| Crystal | Symmetry | System | Method | Result | experiment |
|---|---|---|---|---|---|
| fcc gold | - | - | AM05 | density of states within about 0.2 eV of the Fermi energy 0.283 states/eV per atom; avg. Fermi velocity vF 13.40 10⁵ m/s; GH 24.98 GPa; polycrystalline Young's modulus (Hill) 71.51 GPa; C11 191.4 GPa; C12 163.7 GPa | shear modulus 29 GPa, Young's modulus 82.7 GPa (fcc), C11 186 GPa (fcc), C12 163.1 GPa (fcc, 300 K) |
| SnAs2Te4 | I-4m2 | on the lattice of SnSb2Te4 | GGA-PBEsol | density of states within about 0.2 eV of the Fermi energy 0.712 states/eV per atom | - |